[r²SCAN] Mn2 Ta3 [I4/mmm, #139]: ΔE_f = -0.10 eV/atom
[r²SCAN] Ti3VMo [R3m]: ΔE_f = -0.05 eV/atom
[r²SCAN] Co2 N1 Ta4 [Fd-3m, #227]: ΔE_f = -0.59 eV/atom
[r²SCAN] Ge3 Na1 Pt1 [I4mm, #107]: ΔE_f = -0.28 eV/atom
[r2SCAN+rVV10] ordered Ba0.5Ca0.5F2 [Cmc21, #36]: ΔE_f = -4.19 eV/atom
[r²SCAN] La3 Pd4 [R-3, #148]: ΔE_f = -0.86 eV/atom
[r2SCAN+rVV10] alpha-Ti2Se: ΔE_f = -0.96 eV/atom
[r2SCAN+rVV10] C2 Cu1 Li1 O10 Sr4 [Amm2, #38]: ΔE_f = -2.32 eV/atom
[r2SCAN0] Al2 B8 Ba4 Br3 Na1 O18 [P42nm, #102]: ΔE_f = -2.93 eV/atom
[DFT-LDA] Ni8 Ru1 [I4/mmm, #139]: ΔE_f = 0.05 eV/atom
[r2SCAN+U] K1 Mn1 Na1 O2 [C2/m, #12]: ΔE_f = -1.66 eV/atom
[r2SCAN+rVV10] Sc5GeSe5 [C2/m]: ΔE_f = -1.80 eV/atom
[r2SCAN+rVV10] rock-salt ZrC: ΔE_f = -1.03 eV/atom; vs observed: formation enthalpy = -196.6 kJ/mol (B1, 298 K)
[r2SCAN+rVV10] Ca1 O5 Ti2 [Pmmn, #59]: ΔE_f = -3.43 eV/atom
[r²SCAN] CaAu2Al [Pnma]: ΔE_f = -0.74 eV/atom
[r²SCAN] Ti6C5 [C2/m]: ΔE_f = -0.98 eV/atom